First-principles data

At the DFT-r2SCAN level, Dy₂Pt₄Ga₃ (Cmce, orthorhombic) shows a volume per atom of 17.7 A^3/atom.
According to DFT-r2SCAN, Y₃Ge₄ (Cmcm, orthorhombic) has a density of 5.97 g/cm³, an energy relative to competing phases of -7 meV atom⁻¹, a cohesive energy (E_coh) of 4.85 eV atom⁻¹ and a D(EF) of 0.28 per eV per atom.
At the DFT-r2SCAN level, L12 La3In (Pm-3m) shows a ΔEf of -0.39 eV atom⁻¹.
At the r2SCAN, static, by perturbation theory level, Na₂TaVO₆ (R3, rhombohedral) shows a static powder SHG coefficient of 21.69 pm/V and a static SHG coefficient d for parallel polarizations in the optimal direction of 28.11 pm/V.
According to DFT-HSE06, Ba₂BiVO₆ (R-3, rhombohedral) has a theoretical energy band gap of 1.77 eV.
According to r2SCAN+rVV10, TlMo₂TcTe₃ (P2₁/m, monoclinic) has a density of 8.19 g/cm³, an energy relative to competing phases of 36 meV atom⁻¹, a cohesive energy (E_coh) of 4.36 eV atom⁻¹ and a D(EF) of 0.56 per eV per atom.
According to DFT-r2SCAN, YPd (Pm-3m) has a compression modulus of 97 GPa.
According to DFT-r2SCAN, LiCu₄Al (F-43m, cubic) has a net spin moment of 0.00 μ_B/atom.